Calculated properties

the (103) WIr2 surface (No. 62) was studied in r2SCAN, where its surface energy equals 3.22 J/m2. Within PBEsol, the (111) NaTl-type LiZn surface (No. 227) is found to have a surface energy of 0.81 J/m2.